Calculated properties

formula  space group  case  functional  N(E) within ~0.2 eV of EF [states/eV per atom]
Ir3Mg4  R-3m, rhombohedral  same cell size and shape as Ir3In4  GGA-PBEsol  1.008